| Compound | Space group | Functional | Result |
|---|---|---|---|
| hexagonal FrAs4O6I | P6/mmm | r2SCAN with spin–orbit coupling | SOC-induced valence-band spin splitting 0.00 meV; valence-band linear Rashba/Dresselhaus spin-splitting coefficient 0.00 eV Å; conduction-band spin splitting 0.00 meV; SOC-induced spin-splitting parameter α (conduction band) 0.00 eV Å |
| tetragonal Rb5AuO2Se | P4/mmm | r2SCAN with spin–orbit coupling | SOC-induced valence-band spin splitting 0.00 meV; valence-band linear Rashba/Dresselhaus spin-splitting coefficient 0.00 eV Å; conduction-band spin splitting 0.00 meV; SOC-induced spin-splitting parameter α (conduction band) 0.00 eV Å |
| monoclinic SrAsS3 | P2_1/c | r2SCAN with spin–orbit coupling | SOC-induced valence-band spin splitting 0.00 meV; valence-band linear Rashba/Dresselhaus spin-splitting coefficient 0.00 eV Å; conduction-band spin splitting 0.00 meV; SOC-induced spin-splitting parameter α (conduction band) 0.00 eV Å |
| monoclinic CsBaNbO4 | P2_1/m | r2SCAN with spin–orbit coupling | SOC-induced valence-band spin splitting 0.00 meV; valence-band linear Rashba/Dresselhaus spin-splitting coefficient 0.00 eV Å; conduction-band spin splitting 0.00 meV; SOC-induced spin-splitting parameter α (conduction band) 0.00 eV Å |
| fergusonite lutetium niobate | C2/c | r2SCAN with spin–orbit coupling | SOC-induced valence-band spin splitting 0.00 meV; valence-band linear Rashba/Dresselhaus spin-splitting coefficient 0.00 eV Å; conduction-band spin splitting 0.00 meV; SOC-induced spin-splitting parameter α (conduction band) 0.00 eV Å |
| KNaReH9 | Pnma | r2SCAN with spin–orbit coupling | SOC-induced valence-band spin splitting 0.00 meV; valence-band linear Rashba/Dresselhaus spin-splitting coefficient 0.00 eV Å; conduction-band spin splitting 0.00 meV; SOC-induced spin-splitting parameter α (conduction band) 0.00 eV Å |
| TlPbAlF6 | Imma | r2SCAN with spin–orbit coupling | SOC-induced valence-band spin splitting 0.00 meV; valence-band linear Rashba/Dresselhaus spin-splitting coefficient 0.00 eV Å; conduction-band spin splitting 0.00 meV; SOC-induced spin-splitting parameter α (conduction band) 0.00 eV Å |
| monoclinic Cs4SnO4 | P2_1/c | r2SCAN with spin–orbit coupling | SOC-induced valence-band spin splitting 0.00 meV; valence-band linear Rashba/Dresselhaus spin-splitting coefficient 0.00 eV Å; conduction-band spin splitting 0.00 meV; SOC-induced spin-splitting parameter α (conduction band) 0.00 eV Å |
| monoclinic Ac2Ta2O7Cl2 | C2/m | r2SCAN with spin–orbit coupling | SOC-induced valence-band spin splitting 0.00 meV; valence-band linear Rashba/Dresselhaus spin-splitting coefficient 0.00 eV Å; conduction-band spin splitting 0.00 meV; SOC-induced spin-splitting parameter α (conduction band) 0.00 eV Å |
| wurtz-stannite Li2CdSnS4 | - | r2SCAN with spin–orbit coupling | SOC-induced valence-band spin splitting 0.00 meV; valence-band linear Rashba/Dresselhaus spin-splitting coefficient 0.07 eV Å; conduction-band spin splitting 0.00 meV |
| trigonal BaPdTeO6 | P312 | r2SCAN with spin–orbit coupling | SOC-induced valence-band spin splitting 100 meV; conduction-band spin splitting 10 meV |
| C6H4Cl3N | P21 | r2SCAN with spin–orbit coupling | SOC-induced valence-band spin splitting 0.00 meV; conduction-band spin splitting 0.00 meV |
| MgHgS2 | Pmc21 | r2SCAN with spin–orbit coupling | SOC-induced valence-band spin splitting 7 meV; valence-band linear Rashba/Dresselhaus spin-splitting coefficient 0.32 eV Å; conduction-band spin splitting 0.00 meV |
| orthorhombic V2MoO8 | Cmm2 | r2SCAN with spin–orbit coupling | SOC-induced valence-band spin splitting 0.00 meV; conduction-band spin splitting 0.00 meV |
| orthorhombic LuAP | Cmcm | r2SCAN with spin–orbit coupling | SOC-induced valence-band spin splitting 0.00 meV; valence-band linear Rashba/Dresselhaus spin-splitting coefficient 0.00 eV Å; conduction-band spin splitting 0.00 meV; SOC-induced spin-splitting parameter α (conduction band) 0.00 eV Å |
| larsenite (PbZnSiO4) | - | r2SCAN with spin–orbit coupling | SOC-induced valence-band spin splitting 3 meV; valence-band linear Rashba/Dresselhaus spin-splitting coefficient 0.08 eV Å; conduction-band spin splitting 5 meV; SOC-induced spin-splitting parameter α (conduction band) 0.20 eV Å |
| Lu2W3O12 | Pbcn | r2SCAN with spin–orbit coupling | SOC-induced valence-band spin splitting 0.00 meV; valence-band linear Rashba/Dresselhaus spin-splitting coefficient 0.00 eV Å; conduction-band spin splitting 0.00 meV; SOC-induced spin-splitting parameter α (conduction band) 0.00 eV Å |
| cubic SrCaAuBi | F-43m | r2SCAN with spin–orbit coupling | SOC-induced valence-band spin splitting 80 meV; valence-band linear Rashba/Dresselhaus spin-splitting coefficient 2.4 eV Å; conduction-band spin splitting 120 meV; SOC-induced spin-splitting parameter α (conduction band) 2.9 eV Å |
| Tl2CdBr2Cl2 | Ama2 | r2SCAN with spin–orbit coupling | SOC-induced valence-band spin splitting 3 meV; valence-band linear Rashba/Dresselhaus spin-splitting coefficient 0.12 eV Å; conduction-band spin splitting 150 meV; SOC-induced spin-splitting parameter α (conduction band) 0.75 eV Å |
| monoclinic K2SiSeS2 | C2/m | r2SCAN with spin–orbit coupling | SOC-induced valence-band spin splitting 0.00 meV; valence-band linear Rashba/Dresselhaus spin-splitting coefficient 0.00 eV Å; conduction-band spin splitting 0.00 meV; SOC-induced spin-splitting parameter α (conduction band) 0.00 eV Å |
| monoclinic barium metavanadate | C2/m | r2SCAN with spin–orbit coupling | SOC-induced valence-band spin splitting 0.00 meV; valence-band linear Rashba/Dresselhaus spin-splitting coefficient 0.00 eV Å; conduction-band spin splitting 0.00 meV; SOC-induced spin-splitting parameter α (conduction band) 0.00 eV Å |
| Li2PbGeSe4 | Cm | r2SCAN with spin–orbit coupling | SOC-induced valence-band spin splitting 4 meV; valence-band linear Rashba/Dresselhaus spin-splitting coefficient 0.13 eV Å; conduction-band spin splitting 890 meV |
| orthorhombic Sb(SO4)F3 | P2_12_12_1 | r2SCAN with spin–orbit coupling | SOC-induced valence-band spin splitting 0.00 meV; conduction-band spin splitting 0.00 meV |
| monoclinic C22H12Cl2 | P2_1/c | r2SCAN with spin–orbit coupling | SOC-induced valence-band spin splitting 0.00 meV; valence-band linear Rashba/Dresselhaus spin-splitting coefficient 0.00 eV Å; conduction-band spin splitting 0.00 meV; SOC-induced spin-splitting parameter α (conduction band) 0.00 eV Å |
| Rb2AgCdBr5 | Cmc21 | r2SCAN with spin–orbit coupling | SOC-induced valence-band spin splitting 0.00 meV; valence-band linear Rashba/Dresselhaus spin-splitting coefficient 0.11 eV Å; conduction-band spin splitting 0.00 meV |
| orthorhombic NaSrAsO4 | Pnma | r2SCAN with spin–orbit coupling | SOC-induced valence-band spin splitting 0.00 meV; valence-band linear Rashba/Dresselhaus spin-splitting coefficient 0.00 eV Å; conduction-band spin splitting 0.00 meV; SOC-induced spin-splitting parameter α (conduction band) 0.00 eV Å |
| rhombohedral Ra2AcBiO6 | R-3 | r2SCAN with spin–orbit coupling | SOC-induced valence-band spin splitting 0.00 meV; valence-band linear Rashba/Dresselhaus spin-splitting coefficient 0.00 eV Å; conduction-band spin splitting 0.00 meV; SOC-induced spin-splitting parameter α (conduction band) 0.00 eV Å |
| tetragonal rubidium tetrafluoroaurate | I4/mcm | r2SCAN with spin–orbit coupling | SOC-induced valence-band spin splitting 0.00 meV; valence-band linear Rashba/Dresselhaus spin-splitting coefficient 0.00 eV Å; conduction-band spin splitting 0.00 meV; SOC-induced spin-splitting parameter α (conduction band) 0.00 eV Å |
| orthorhombic Cs2ZrAg2Po4 | C222 | r2SCAN with spin–orbit coupling | SOC-induced valence-band spin splitting 46 meV; valence-band linear Rashba/Dresselhaus spin-splitting coefficient 0.44 eV Å; conduction-band spin splitting 13 meV; SOC-induced spin-splitting parameter α (conduction band) 0.34 eV Å |
| rhombohedral ordered Cs0.25Rb0.75Au | R-3m | r2SCAN with spin–orbit coupling | SOC-induced valence-band spin splitting 0.00 meV; valence-band linear Rashba/Dresselhaus spin-splitting coefficient 0.00 eV Å; conduction-band spin splitting 0.00 meV; SOC-induced spin-splitting parameter α (conduction band) 0.00 eV Å |
| monoclinic RbTlSiSeS2 | C2/m | r2SCAN with spin–orbit coupling | SOC-induced valence-band spin splitting 0.00 meV; valence-band linear Rashba/Dresselhaus spin-splitting coefficient 0.00 eV Å; conduction-band spin splitting 0.00 meV; SOC-induced spin-splitting parameter α (conduction band) 0.00 eV Å |
| GaTaO4 | Cmmm | r2SCAN with spin–orbit coupling | SOC-induced valence-band spin splitting 0.00 meV; valence-band linear Rashba/Dresselhaus spin-splitting coefficient 0.00 eV Å; conduction-band spin splitting 0.00 meV; SOC-induced spin-splitting parameter α (conduction band) 0.00 eV Å |